DFT results

| Formula | Space group | Case | Theory | Remark | Result |
|---|---|---|---|---|---|
| VTeSe4 | C2/m | nanosheet, 2L | rVV10 | - | average nearest-neighbor distance ⟨dNN⟩ 2.604 Å; thickness between the outermost atoms 9.195 Å; average spacing between neighboring layers 6.040 Å |
| Ag2SnSe2Te | Cm | P substituting for Te, 1 in 6 | vdW-DF2 | doubtful: it includes the strain energy of another functional's geometry | ΔE_sub 0.74 eV |
| HfTi2VSe8 | P2/m | nanosheet, 2L | PBEsol+DMFT | - | long-time d-shell moment in the paramagnet (maximum over sites) 1.209 Bohr magnetons; largest instantaneous d-shell magnetic moment 2.031 Bohr magnetons; quasi-particle mass in units of the bare band mass 1.946 |
| Pd3Cu2Sb | P2/m | - | HSE06 | - | average DOS within approximately ±0.4 eV of the Fermi level 0.274 states/eV per atom |